DFT results

AlBGa$_3$P$_5$ [R3m] | DFT (LDA) | E$_f$: -0.3 eV per atom
AgCoRu [Pmm2] | vdW-DF2 | magnetization M: 0.6 μ_B/atom
Cs$_2$F$_6$NNa [Fm-3m], under 6 GPa | DD-PBE0 | theoretical E$_g$ (direct): 5.955 eV
hexagonal SrNiO3 [P63/mmc], -1.5% uniaxial strain along [1-100] | DFT (r2SCAN) (remark: doubtful) | hole effective mass (harmonic mean over directions): 3.763 m_e